| crystal | theory | energy of adsorption of NH₃ (GGA-RPBE) [eV] |
|---|---|---|
| (110) InVO₄-I surface | RPBE | -0.69 |